First-principles data

Calculations on V4Mo [R-3m] with HSE06 yield a volume of 13.5 Å³/atom.

With r2SCAN, we obtain for orthorhombic InAlAsSb [Pmm2, no. 25] ((100) biaxial strain, ε = -3.6%) a volume of 27.4 Å³/atom.